Computed values

Task: estimate the SevenNet-l3i5 (machine-learned potential) result for Ti3VO8 (C2/m) (+1.8% shear strain between [010] and [100]).
Answer: energy relative to the unstrained cell 0.941 meV/atom and shear stress 1.580 GPa

Task: estimate the DFT (PBE) result for α-MoSi2 (I4/mmm).
Answer: density of states within about 0.2 eV of the Fermi level 0.086 states/eV per atom

Q: What does MS2 give for C54 TiSi2 (Fddd) (+3% axial strain along [001] at fixed cross-section)?
A: The density of states within about 0.2 eV of the Fermi level is 0.378 states/eV per atom.

Q: What does DFT (PBEsol) give for ordered In0.5Al0.5N (P3m1) (+1.6% equibiaxial strain in (0001), other strain components zero)?
A: The energy relative to the unstrained cell is 7.277 meV/atom and the mean in-plane stress, positive in tension is 5.585 GPa.

Q: What does PBEsol+U give for In2Cu3ScO6 (C2/m) (uniaxial strain ∥ [010]: +1.5%) (remark: doubtful)?
A: The hole mass (harmonic mean over directions) is 2.666 m_e.

Q: What does r2SCAN meta-GGA give for tetragonal Pt2Si?
A: The density of states within about 0.2 eV of the Fermi level is 0.236 states/eV per atom and the mean Fermi velocity is 11.10 10⁵ m/s.

Task: estimate the PET-OMAD-S+D3(BJ) (machine-learned potential) result for Ca2RbAsSe (I-4m2).
Answer: lowest optical phonon at the zone centre (negative if imaginary) 34.51 cm⁻¹

Q: What does PW91 give for ordered W0.375Mo0.625N (Cm)?
A: The density of states within about 0.4 eV of the Fermi level is 0.371 states/eV per atom.